the gas-phase reaction RhCp(CO)(PMe3) → RhCp(CO) + PMe3 was studied in a collision-limit estimate on CCSD(T)//PBE0-D3(BJ) (remark: not checked against measurements; a ground state's spin is unsure), where its upper-bound log10 k(p→∞) at 200 °C, with k in s⁻¹ equals -9.6, its upper-bound log10 k(p→∞) at 300 °C, with k in s⁻¹ equals -4.6 and its upper-bound log10 k(p→∞) at 400 °C, with k in s⁻¹ equals -1.1. Within DD-PBE0 on HSE06 geometries, a Mo interstitial in monoclinic HfO2 [P21/c, #14] (charge +2, spin 1, about Ci symmetry, nucleus: Mo with 6 O at 2.05 to 2.37 Å and 2 Hf at 2.56 Å, part of the defect and with the most spin) (remark: not checked against measurements; the ground state is unsure) is found to have a ⁹⁵Mo nuclear quadrupole coupling constant of -12.6 MHz. An O atom (bonded to 2 In and 2 Ga; 3.76 Å from the defect) at an O vacancy holding one H (charge -1; as H on metal; the missing O was bonded to 1 In and 2 Ga; nearest metals Ga at 1.6 Å, Ga at 2.2 Å, In at 2.5 Å, Ga at 2.7 Å and Ga at 3.5 Å) in non-crystalline In–Ga–Zn oxide with [In]:[Ga]:[Zn] = 2:3:1 was studied in HSE06 on r²SCAN geometries (remark: such values missed their lab check; a learned potential made the glass; it may ionize in a larger cell; metals trap two of the electrons, and in HSE06 such forms are almost never as stable as charge +1), where its ¹⁷O quadrupole coupling constant (C_Q) equals 2.93 MHz. Within B2GP-PLYP-D3(BJ)//ωB97X-D3(BJ), the gas-phase dissociative ionization e⁻ + Hf(MeCp)2(OMe) → Hf(MeCp)(OMe) + MeCp⁺ + 2 e⁻ (remark: not checked against measurements; a ground state's spin is unsure) is found to have a thermochemical threshold Eth(0 K) of 12.44 eV. An In atom (bonded to 5 O; 2.98 Å from the defect) at interstitial H (charge +1; as a hydroxyl; nearest metals Ga at 2.4 Å, Zn at 2.5 Å, Ga at 2.9 Å, In at 3.0 Å and In at 3.0 Å) in amorphous In-Ga-Zn oxide (In:Ga:Zn = 1:3:2) was studied in DFT (r2SCAN) (remark: not checked against measurements; a learned potential made the glass; without the cell's charged background, about 0.2 eV higher per unit of positive charge; with the core hole its sign may differ), where its initial-state In 1s binding energy relative to the average for indium in the defect-free film equals 0.09 eV and its initial-state In 1s core-level shift (CLS) from the same atom's binding energy in the pristine structure equals 0.58 eV. Within hybrid DFT (HSE06), a Sb-for-B substitution in Al7BN8 [Cm, #8] (an ordered alloy) (remark: this charge state isn't settled) is found to have a Sb–N nearest-neighbour bond length for charge -4 of 2.12 Å and a Sb displacement from the ideal lattice site, charge state -4 of 0.12 Å. surface-bound CH3CH(CH2)CH3 on aluminum-terminated RuAl(100) was studied in r²SCAN+rVV10//rev-vdW-DF2 (remark: the same calculation in rev-vdW-DF2 missed its lab check), where its formation energy ΔEf with respect to gaseous CH4 and H2 equals 2.22 eV. a free-standing (100) film of 5 cation layers cut from body-centred tetragonal (P42/mnm) AlN (indexed on a 5.3 × 5.3 × 3.1 Å cell, bare) was studied in one-shot HSE06 on r²SCAN+rVV10 orbitals and geometries (remark: not checked against measurements; the k-mesh can miss a band edge), where its electron affinity E_vac − EC (bulk EC, avg. of both faces) equals 1.58 eV. Within scalar-relativistic r²SCAN, an isolated pair of neutral Rh and Lu atoms (lowest electronic state found, spin-unrestricted) (remark: spin-contaminated, so the true ground state's may differ) is found to have a net number of unpaired spins at a separation of 0.9 Å of 0.00, a net number of unpaired spins at a separation of 1.1 Å of 0.00, a net number of unpaired spins at a separation of 1.2 Å of 0.00, a net number of unpaired spins at a separation of 1.3 Å of 0.00, a net number of unpaired spins at a separation of 1.4 Å of 0.00 and a net number of unpaired spins at a separation of 1.5 Å of 0.00. A Ga atom (bonded to 4 O; 3.15 Å from the defect) at an O vacancy holding two H (charge +2; as one H on metal and a hydroxyl; the missing O was bonded to 2 In and 1 Ga; nearest metals Ga at 1.8 Å, In at 2.4 Å, Zn at 2.9 Å, In at 3.0 Å and In at 3.7 Å) in amorphous InGaZnO4 cooled from the melt at 270 K/ps was studied in HSE06 on r²SCAN geometries (remark: such values missed their lab check; a learned potential made the glass; the sign means little, as η is near 1), where its nuclear quadrupole coupling constant C_Q of ⁷¹Ga equals -17.6 MHz. Within hybrid DFT (HSE06), a pair made of a vacancy on the Ga sublattice and a H interstitial in wurtzite GaN (charge -1, spin 1/2, about C1 symmetry, nucleus: N with 4 Ga at 1.95 to 1.96 Å, 2.98 Å from the atom with the most spin, the lower in isotropic coupling's size of 2 such) is found to have a ¹⁴N Fermi contact hyperfine constant of 4.43 MHz, a dipolar hyperfine coupling T of ¹⁴N (A∥ = A_iso + 2T) of 1.95 MHz, a quadrupolar coupling constant CQ for nitrogen-14 of -0.07 MHz, a N↑ − N↓ in the atom's Voronoi cell of 0.034 electrons, a spin-up minus spin-down s occupation in the atom's PAW sphere of 0.002 electrons and a local p-channel spin population (PAW-sphere projection) of 0.025 electrons. the oxidative attack of H2O2 on the Si–Ge bond of the Si(OH)3–GeH3 cluster model of SiGe in water (3 further explicit waters, etchant at 1 mol/L, an alternative to the lowest path found, multistep oxidation) was studied in LC-ωPBE-D3(BJ)/SMD//B3LYP-D4 (remark: this method missed its lab check; ωB97M-V's barriers for Ge and SiGe are far above those from measured etch rates), where its overall free-energy barrier ΔG‡ (25 °C, largest climb from the reactants or any earlier minimum) equals 116.6 kJ/mol. A Ga atom (neighbours O at 1.77, 1.89 and 1.90 Å; nearest metal Ga at 2.51 Å; 2.41 Å from the defect) at an O vacancy holding one H (charge 0; as H on metal; the missing O was bonded to 3 Ga; nearest metals Ga at 1.7 Å, Ga at 1.8 Å, Ga at 2.4 Å, Ga at 3.4 Å and Ga at 3.7 Å) in amorphous Ga-Zn-O with Ga:Zn = 5:1 was studied in DFT (r2SCAN) (remark: not checked against measurements; a learned potential made the glass; this method's Ga and In couplings were 30 to 70% too small in two measured radicals; the isotropic part lacks core polarization; this form is never the stable one in HSE06), where its Ga-69 isotropic HFCC equals 560 MHz, its principal ⁶⁹Ga hyperfine coupling constant of smallest magnitude equals 495 MHz, its principal value of A(⁶⁹Ga) with the second-largest magnitude equals 503 MHz and its largest-magnitude principal value of the ⁶⁹Ga hyperfine tensor equals 682 MHz. the gas-phase dissociation AsH2(SiMe3) → AsH2 + SiMe3 was studied in B2GP-PLYP-D3(BJ)//ωB97X-D3(BJ) (remark: not checked against measurements), where its bond cleavage energy at 0 K equals 2.94 eV. AlCl3 adsorbate on a fluorinated wurtzite-type ZnO(10-10) slab, 11.9 F atoms/nm² (coverage 0.75 per nm², intact) was studied in ωB97M-V//r²SCAN+rVV10 (remark: not checked against measurements; the surface is metastable, as it has a lower form; at best metastable, as a reacted form is lower in r2SCAN+rVV10; a bond of the surface opens), where its ΔE_ads relative to ½ Al2Cl6(g) equals -1.61 eV. Within rev-vdW-DF2, SiHBr adsorbed on Si-terminated hexagonal MoSi2(10-11) is found to have a shortest bond from adsorbate Si to surface Si of 2.41 Å, a d_min(Si–Mo), adsorbate Si to surface Mo of 2.50 Å, an adsorbate Si–H bond length of 1.50 Å and an adsorbate Si–Br bond length of 2.28 Å. the gas-phase reaction CH3NCHC(CH2)OH → CH2C(OH)CHN + CH3 was studied in PBE0-D3(BJ), where its enthalpy of reaction at 298 K equals 332.0 kJ/mol and its entropy of reaction at 298 K and 1 bar equals 172 J/(mol K). Within r²SCAN+SOC + Boltzmann transport with a constant mean free path, B2 RhY (r2SCAN structure) (remark: the same calculation in r2SCAN missed its lab check; the mean Hall coefficient's sign depends on the scattering that is assumed) is found to have a normal Hall coefficient at 295 K (low field, negative for n-type conduction) of -0.083 ×10⁻¹⁰ m³/C. A pair made of a N-for-O substitution and a vacancy on the O sublattice in A-type La2O3 (in its lowest form at each charge) was studied in DD-r²SCAN (remark: its two charges lie on unlike sites or axes; not checked against measurements), where its donor level (+/0) above Ev equals 4.28 eV, its dε(+1/0)/dP, referenced to the VBM equals 14 meV/GPa and its ∂(E_CBM − ε(+1/0))/∂P equals -11 meV/GPa. Within DFT (r2SCAN), an In-for-Hf substitution in HfO4Zr [P21, #4] (an ordered alloy) is found to have an In–O nearest-neighbour bond length for charge +1 of 2.06 Å, an In displacement from the ideal lattice site, charge state +1 of 0.14 Å, an In–O nearest-neighbour bond length for charge 0 of 2.12 Å, an In displacement from the ideal lattice site, charge state 0 of 0.10 Å, an In–O nearest-neighbour bond length for charge -1 of 2.08 Å and an In displacement from the ideal lattice site, charge state -1 of 0.06 Å. the gas-phase dissociative ionization e⁻ + Mg(OH)(OMe) → Mg(OH)⁺ + OCH3 + 2 e⁻ was studied in PBE0-D3(BJ)//ωB97X-D3(BJ) (remark: not checked against measurements), where its thermochemical threshold Eth(0 K) equals 11.30 eV. the tetragonal P42/nmc phase of HfO2 with 6.25% Si on cation sites, the dopants filling neighbouring cation planes one after another, planes normal to the polar phase's b axis (stress-free, Hf30Si2O64 cell) was studied in HSE06 on r²SCAN+rVV10 geometries (remark: not checked against measurements), where its HOMO offset relative to the polar orthorhombic Pca2_1 phase, with levels aligned at the anions equals -0.16 eV and its conduction band edge relative to that of the polar Pca21 phase, with levels aligned at the anions equals 0.00 eV. Within transition-state theory on PBE0-D3(BJ), the gas-phase reaction HfCl3(NHEt) → HfCl3(NH2) + C2H4 (remark: not checked against measurements) is found to have a log10[k∞(200 °C)/s⁻¹] of -20.4, a log10[k∞(300 °C)/s⁻¹] of -14.4 and a log10[k∞(400 °C)/s⁻¹] of -10.2. Within r²SCAN on HSE06 geometries, a pair made of substitutional Pt and a C interstitial in diamond cubic Si [Fd-3m, #227] (charge -1, spin 1/2, about Cs symmetry, nucleus: Si with 4 Si at 2.34 to 2.36 Å, 3.24 Å from the atom with the most spin, mean of 2 alike) (remark: the isotropic part lacks core polarization) is found to have an isotropic HFCC of ²⁹Si of -40.4 MHz and an anisotropic part b of the silicon-29 hyperfine interaction (where A∥ = a + 2b) of -4.05 MHz. Within B2GP-PLYP-D3(BJ)//ωB97X-D3(BJ), the gas-phase dissociative ionization e⁻ + Fe(C2Me2)(CO)3 → Fe(C2Me2)(CO)2 + CO⁺ + 2 e⁻ (C2Me2: 2-butyne) (remark: not checked against measurements; the double hybrid and the other functionals disagree; spin-contaminated) is found to have a thermochemical threshold Eth(0 K) of 16.93 eV. Within r²SCAN molecular dynamics, the recoil ejection of Cl from the surface of Si0.5Ge0.5(100)-(2×1), with one Cl on each dimer atom (kick along the outward normal to the Cl atom, which has 1 Cl-Ge bond to the surface and is outermost, 1.22 nm² cell at 0 K) (remark: not checked against measurements) is found to have an estimated final outward KE of ejected Cl following a recoil of 4.012 eV of 0.10 eV and an estimated final outward KE of ejected Cl following a recoil of 5.276 eV of 1.51 eV. the gas-phase dissociation ZnMe(NMe2)⁺ → ZnMe + NMe2⁺ was studied in ωB97M-V//ωB97X-D3(BJ) (remark: not checked against measurements; unsure, as CCSD(T) disagrees; a structure keeps a stray imaginary mode; a ground state's spin is unsure; the ion is taken intact, though it has a lower isomer), where its E_diss at 0 K equals 4.44 eV. CH4 adsorbed on Mo(110) already carrying 5.3 CH3 adsorbates per square nanometre (1.12 nm² cell) was studied in rev-vdW-DF2, where its adsorbate C–H bond length equals 1.10 Å. Si(CH3)3(OC(CH3)(CHC(CH3)(O)))* dissociation to CH3* + Si(CH3)2(OC(CH3)(CHC(CH3)(O)))* on the (111) facet of iridium was studied in RPBE//rev-vdW-DF2 (remark: the reactant is unbound in this method, so this means little), where its activation barrier relative to the adsorbed reactant equals 1.75 eV. An O atom (neighbours In at 2.06 Å (which has 6 O), In at 2.07 Å (5 O), Zn at 2.25 Å (5 O), In at 2.27 Å (6 O)) in amorphous In-Ga-Zn oxide (In:Ga:Zn = 5:1:6) (defect-free, quenched sample 1, 1 eV broadening, energy scale calibrated to ZnO's measured peak) was studied in r²SCAN with half a core hole (remark: not checked against measurements; a learned potential made the glass), where its cross section at the 1st of 2 maxima in the O K-edge NEXAFS spectrum equals 0.98 Mb and its O K-edge absorption cross section at the 2nd of 2 peaks equals 1.27 Mb. One H2 molecule in OH-containing amorphous SiO2 (OH/Si molar ratio 1/6, cell composition Si36O75H6) (at one cell's lowest site, centred 3.18 Å from the nearest atom of the undisturbed glass, closest contact H to O 2.96 Å) was studied in rev-vdW-DF2 on r²SCAN+rVV10 geometries (remark: not checked against measurements; the glass is a bond-switching model), where its gas insertion energy E_ins (w.r.t. the free gas, negative for binding) equals -0.14 eV. Cd_Cu at the ISF on the (111) plane in Cu [Fm-3m, #225] was studied in DFT (r2SCAN) (remark: this method missed its lab check), where its Δγ per 1% of sites (dilute random solution estimate) equals -2.0 mJ/m².